Calculated properties

With r2SCAN+rVV10, we obtain for bis(ethylbenzene)molybdenum adsorbed on β-phase Si₃N₄(0001) covered by 6.0 OH and 6.0 NH per nm² (1.50 nm² cell) (remark: the slab has a lower form) a nearest-neighbor distance from the molecule's Mo to surface H of 2.63 angstrom and a Bader charge of the adsorbate of 0.09 e.